Calculated properties

Task: estimate the ωB97M-V//r2SCAN+rVV10 result for the etch step (*Si)Si(OH)3 + H2O(g) + NH3(g) → *SiH + NH3(g) + Si(OH)4(g) (H2O breaking the last Si-Si back bond, with NH3 as the proton's relay; once the site has reacted with 2 H2O) on Si(100)-(2×1), with one H on each dimer atom (1.18 nm² cell) (remark: not checked against measurements).
Answer: combined adsorption energy of the two reactant molecules before reaction (negative = exothermic) -0.92 eV, energy of reaction between the separated reactants and the separated products -1.09 eV, E(adsorbed products) − E(separated reactants) -1.80 eV and total desorption energy of both volatile products 0.71 eV

Task: estimate the ωB97M-V//r2SCAN+rVV10 result for BH$_3$/fluorinated α-Al$_2$O$_3$(0001) (15.3 bridging F nm⁻²) (non-dissociative adsorption, θ = 0.73 nm⁻²) (remark: not checked against measurements; counts from the monomer, though the vapour can be largely dimers).
Answer: E$_{ads}$ (negative for stable adsorption) -0.20 eV

Q: What does a mean-field microkinetic model on rev-vdW-DF2 (worse than guessing on published processes) give for MoSi$_2$ thermal ALD with alternating MoCl$_4$ and SiH$_3$CH$_3$ pulses, MoCl$_4$ first, on Si-terminated tetragonal MoSi$_2$(112) (doses: 10 Pa for 2 s then 100 Pa for 10 s, with 5 s purges) (remark: this model missed its lab check; some by-products' volatility is assumed; saturation is unsure, as dense layers rebuild the surface; self-limited growth, with solid C favoured; the amount may depend on the film's assumed reach)?
A: The net GPC (Mo, 400 °C) is 8.9 atoms/nm² and the net GPC (Si, 400 °C) is 18 atoms/nm².

Task: estimate the ωB97M-V with measured sublimation enthalpies and rev-vdW-DF2's formation energy of the solid result for the reaction W(C6H6)2(g) + 5 SiH2Cl2(g) → WSi2(s) + 3 SiCl2(g) + 6 C2H2(g) + 3 H2(g) + 4 HCl(g) (remark: this method missed its lab check).
Answer: reaction enthalpy at 298 K 16.47 eV

Task: estimate the ωB97M-V/C-PCM//B3LYP-D4 result for the oxidative attack of aqueous HO$_2$⁻ on the Ge–Si bond of the Ge(SiH$_3$)(OH)$_2$–SiH$_3$ cluster model of SiGe (stepwise oxidation, etchant concentration 1 mol/L, no extra explicit H2O) (remark: this method missed its lab check; the change with temperature is unreliable; with so few waters the separated reactants lie too high, so the etchant seems too reactive; ωB97M-V's barriers for Ge and SiGe are far above those from measured etch rates).
Answer: log10(k$_{Eyring}$/s⁻¹) per bond at 80 °C with 1 mol/L etchant 6.8

Task: estimate the LC-ωPBE-D3(BJ)/SMD//B3LYP-D4 result for the transformation of Si(OH)$_3$(OSi(OH)$_3$) into Si(OH)$_3$(OS(O)$_2$(OH)) by aqueous H$_2$SO$_4$ with release of Si(OH)$_4$ (solutes in molecular (undissociated) form, 1 M in pure water, implicit solvation only) (remark: checked against only a few measurements).
Answer: ΔG$_{rxn}$ at 25 °C 14.8 kJ/mol

Q: What does r²SCAN give for the H-Hf pair (H$_{\mathrm{i}}$–Hf$_{\mathrm{Si}}$) in alpha-quartz SiO$_2$ (P3$_2$21, #154) (total spin moment of 1 μB in the 0 charge state and 0 μB in the -1 charge state, with a metastable structure in the 0 charge state) (remark: one charge is never the lowest (negative U); one vibration describes it poorly; such barriers missed their lab check, and real ones can be far lower)?
A: The classical activation energy for electron capture at charge 0, from the CC diagram is 0.05 eV, the Marcus activation energy for electron capture by the defect in charge state 0 is 0.10 eV, the classical hole trapping barrier from configuration-coordinate potential energy curves, defect charge -1 before capture is 0.62 eV and the Marcus barrier height for hole trapping at the defect with charge -1 is 0.05 eV.

Task: estimate the LAK on r2SCAN geometries result for a Zn atom (bonded to 4 O; 3.43 Å from the defect) at interstitial H (charge +1; as a hydroxyl; nearest metals Ga at 2.5 Å, Ga at 2.6 Å, In at 2.6 Å, Ga at 2.9 Å and Zn at 3.1 Å) in amorphous InGaZnO4 (remark: such values missed their lab check; a learned potential made the glass).
Answer: C_Q (e²qQ/h) of ⁶⁷Zn 21.3 MHz